- gaseous GeI3, name: triiodogermyl radical: B2GP-PLYP-D3(BJ)//ωB97X-D3(BJ) (remark: not checked against measurements; probably a little low, as the bonds to iodine come out too short) electron affinity (vertical) 2.90 eV, vertical electron detachment energy of the anion 3.95 eV
- gaseous CoCl2Br, name: bromodichlorocobalt: ωB97M-V//ωB97X-D3(BJ) (remark: not checked against measurements; not a one-electron transition, so may not be a spectrum's first strong band) electron affinity (vertical) 4.26 eV, vertical electron detachment energy of the anion 5.03 eV
- gaseous CuCl(vtms), name: chloro(vinyltrimethylsilane)copper: ωB97M-V//ωB97X-D3(BJ) (remark: not checked against measurements) electron affinity (vertical) 0.26 eV, adiabatic electron affinity 0.73 eV, vertical electron detachment energy of the anion 1.16 eV
- gaseous GeMeI3, name: triiodo(methyl)germane: r2SCAN-D4//ωB97X-D3(BJ) (remark: not checked against measurements; probably a little low, as the bonds to iodine come out too short) electron affinity (vertical) 1.03 eV, vertical electron detachment energy of the anion 2.79 eV
- gaseous ZrH, name: zirconium monohydride: B2GP-PLYP-D3(BJ)//ωB97X-D3(BJ) (remark: not checked against measurements; a ground state's spin is unsure; spin-contaminated) electron affinity (vertical) 0.67 eV, adiabatic electron affinity 0.69 eV
- gaseous PbI4, name: lead tetraiodide: r2SCAN-D4//ωB97X-D3(BJ) (remark: not checked against measurements; probably a little low, as the bonds to iodine come out too short) electron affinity (vertical) 2.84 eV, vertical electron detachment energy of the anion 3.69 eV
- gaseous WCl5(NH2), name: amidopentachlorotungsten: B2GP-PLYP-D3(BJ)//ωB97X-D3(BJ) (remark: not checked against measurements; an electronic state is unsure) electron affinity (vertical) 3.29 eV
- gaseous VO2(OH), name: hydroxodioxovanadium: ωB97M-V//ωB97X-D3(BJ) (remark: not checked against measurements) electron affinity (vertical) 2.24 eV, adiabatic electron affinity 2.61 eV
- gaseous Mo(CO)5(OH2), name: aquapentacarbonylmolybdenum: ωB97M-V//ωB97X-D3(BJ) (remark: not checked against measurements) electron affinity (vertical) 0.70 eV, electron affinity (adiabatic, anion in loosely held pieces) 1.30 eV, vertical detachment energy of the anion (weakly bound fragments) 2.38 eV
- gaseous InHI, name: hydridoiodoindium: PBE0-D3(BJ)//ωB97X-D3(BJ) (remark: not checked against measurements; probably a little low, as the bonds to iodine come out too short) electron affinity (vertical) 1.65 eV, vertical electron detachment energy of the anion 2.46 eV
- gaseous Co(NH2)2, name: diamidocobalt: ωB97M-V//ωB97X-D3(BJ) (remark: not checked against measurements; not a one-electron transition, so may not be a spectrum's first strong band) electron affinity (vertical) 0.85 eV
- gaseous LaBr, name: lanthanum monobromide: B2GP-PLYP-D3(BJ)//ωB97X-D3(BJ) (remark: not checked against measurements; a ground state's spin is unsure; spin-contaminated) electron affinity (vertical) 0.84 eV, adiabatic electron affinity 0.92 eV
- gaseous Co(SiH3), name: (silyl)cobalt: ωB97M-V//ωB97X-D3(BJ) (remark: not checked against measurements; the double hybrid and the other functionals disagree) electron affinity (vertical) 0.65 eV
- gaseous SiCl2, name: silicon dichloride: PBE0-D3(BJ)//ωB97X-D3(BJ) (remark: not checked against measurements) electron affinity (vertical) 1.04 eV, vertical electron detachment energy of the anion 1.52 eV
- gaseous MnH(CO), name: carbonylhydridomanganese: ωB97M-V//ωB97X-D3(BJ) (remark: not checked against measurements; spin-contaminated) electron affinity (vertical) 0.70 eV, adiabatic electron affinity 0.76 eV, vertical electron detachment energy of the anion 0.78 eV
- gaseous S2F10, name: disulfur decafluoride: PBE0-D3(BJ)//ωB97X-D3(BJ) (remark: not checked against measurements) electron affinity (vertical) 1.35 eV, vertical electron detachment energy of the anion 4.75 eV